DFT results

1. GaBr2I [P63/mmc], -1.5% biaxial strain in the (11-20) plane, other dimensions held: LDA (remark: doubtful: it relaxed to a cell whose proportions differ from the given one's by over 8%) strain-induced change in total energy 3.668 meV per atom, direction-averaged in-plane stress σip (positive for tension) -1.161 GPa
2. Zn3TeS2 [I2_12_12_1], +1% biaxial strain in the (001) plane: r2SCAN low-frequency dielectric constant 17
3. copper indium gallium selenide (Cu2InGaSe4) [I-4], +2% uniaxial strain along [110], other dimensions held: r2SCAN+D3(BJ)-ATM calculated energy gap 0.3 eV
4. Nd2PSb [P4/mmm]: PBEsol (remark: not the ground state; doubtful) lattice parameter c 6.073 Å, average Nd-site bond length (6 nearest neighbors) 3.030 Å
5. hafnium scandium boride (HfScB4) [P6/mmm], 1 + 1 superlattice: PBEsol bulk modulus K 228 GPa
6. cubic InP [F-43m], +2% biaxial strain in the (110) plane: GFN1-xTB (tight binding) strain-induced change in total energy 7.386 meV per atom, direction-averaged in-plane stress σip (positive for tension) 2.214 GPa
7. W-Pd-Ni compound WPdNi [Cmcm]: HSE06 (remark: without LO-TO splitting) highest Γ-point phonon frequency 281 cm-1
8. Rh-Au-Al compound Rh2AuAl [P4/mmm]: HSE06 atomic volume 14 Å³/atom
9. Ti-Rh-Ir-Al compound TiRhIr2Al8 [P4/mmm]: r2SCAN atomic volume 18 Å³/atom
10. Cd2SbAsBr2 [Pm]: rVV10 atomic volume 30 Å³/atom
11. InGa7Se6S2 [P3m1], +2% uniaxial strain along [11-20], other dimensions held: r2SCAN+D3(BJ) lowest zone-centre optic mode frequency (negative when imaginary) 11.30 cm-1
12. Sr2AlAsO6 [Fm-3m], +2% uniaxial strain along [111]: r2SCAN+D3(BJ)-ATM (remark: without LO-TO splitting) highest Γ-point phonon frequency 789 cm-1